Computed values

a free-standing (110) film of 8 cation layers cut from tetragonal (P42/nmc) HfO2 (indexed on a 3.6 × 3.6 × 5.2 Å cell, in-plane lattice relaxed, with areas as cut, bare) was studied in one-shot HSE06 on r2SCAN+rVV10 orbitals and geometries (remark: this method missed its lab check; the k-mesh can miss a band edge), where its average bulk-referenced IP of the two surfaces equals 9.08 eV.

Within B2GP-PLYP-D3(BJ)//ωB97X-D3(BJ), the F-loss channel forming BrF3⁻ in DEA to gaseous BrF4 (remark: not checked against measurements) is found to have a thermochemical onset at 0 K of -2.25 eV.

the splitting of the Si–F bond in SiH2(SiH3)–F (a cluster mimicking Si after halogen-based etching) by molecular water under aqueous conditions (3 further explicit waters, in pure water, associative path) was studied in r2SCAN-D4/SMD//B3LYP-D4 (remark: this method missed its lab check), where its G_rel of the reactant complex (RC) at 25 °C, with the infinitely separated reactants set to zero equals 18.7 kJ/mol, its Gibbs free energy of the first intermediate (adduct) relative to the separated reactants at 25 °C equals 18.1 kJ/mol, its free energy of intermediate 2 (an adduct) with respect to the isolated reactants at 25 °C equals 53.5 kJ/mol and its free energy of the product complex with respect to the isolated reactants at 25 °C equals 22.8 kJ/mol.

Within r2SCAN-D4//ωB97X-D3(BJ), the gas-phase dissociation CF3CH=CHCF3 → CF3CHCCF3 + H (parent molecule: (E)-1,1,1,4,4,4-hexafluoro-2-butene) (remark: not checked against measurements) is found to have a BDE at 0 K of 4.66 eV.

the prereaction complex in the gas-phase formation of Mo(OB(OSiH3)2)(OH)F4 from MoOF4 and B(OH)(OSiH3)2 (singlet; second reactant: a molecular model of boron's hydroxyl; surface modeled: silica) was studied in PBE0-D3(BJ)//ωB97X-D3(BJ) (remark: not checked against measurements), where its ΔH(298 K) relative to separated reactants equals -53.0 kJ/mol.

atomic Cl adsorbed on 4H-SiC(0001), with one H on each top Si atom (coverage 1.02 per nm²) was studied in rev-vdW-DF2//r2SCAN+rVV10 (remark: not checked against measurements; at best metastable, as a reacted form is lower in r2SCAN+rVV10; a bond of the surface opens), where its electronic adsorption energy ΔE_ads, exothermic negative equals -0.02 eV and its adsorption energy relative to ½ Cl2 equals 1.40 eV.

Within HSE06 on r2SCAN geometries, a Ga atom (bonded to 4 O; 3.90 Å from the defect) at interstitial H (charge -1; as a hydroxyl; nearest metals Ga at 2.5 Å, Ga at 2.5 Å, Zn at 2.9 Å, Ga at 3.0 Å and Ga at 3.2 Å) in gallium zinc oxide (amorphous, 2 Ga per 1 Zn) (remark: such values missed their lab check; a learned potential made the glass; metals trap two of the electrons, and in HSE06 such forms are almost never as stable as charge +1; includes a lasting rearrangement of the glass) is found to have a ⁷¹Ga NMR quadrupolar coupling parameter C_Q of 24.8 MHz.

Within LAK, Cl interstitial in a stack of amorphous HfO2 between two TiN(001) electrodes with 5.2 more O per nm² (2.3 Å from the electrode's outer plane at interface 1, 8.6×10¹³ per cm²) (remark: one site in one model; the defect moves or rebonds away from this site; includes a wider rearrangement of the stack; not checked against measurements) is found to have a formation energy with EF at the electrode Fermi level, relative to Cl2 molecules of 0.57 eV.